Computed values

crystal  space group  functional  remark  magnetic moment per atom [μ_B/atom]
SbB₃₁N₃₂  Imm2, orthorhombic  HSE06+D3  the magnetic order is undecided  0.0